DFT results

AgCuCdGeTe$_4$ [I$\bar{4}$], temperature: 300 by Boltzmann equation in PET-MAD, on a structure that the potential relaxed and DFT didn't -> mean lattice thermal conductivity at 300 K by the Boltzmann equation in a learned potential 2.69 W/(m K), lattice thermal conductivity in its best direction at 300 K by the Boltzmann equation in a learned potential 2.72 W/(m K), lattice thermal conductivity in its worst direction at 300 K by the Boltzmann equation in a learned potential 2.68 W/(m K), ratio of the best direction's lattice thermal conductivity to the worst's at 300 K by the Boltzmann equation in a learned potential 1.01, mean lattice thermal conductivity with one isotope of each element at 300 K by the Boltzmann equation in a learned potential 2.71 W/(m K), mean width of the phonons, as a share of their frequency, at 300 K by the Boltzmann equation in a learned potential 2.63 %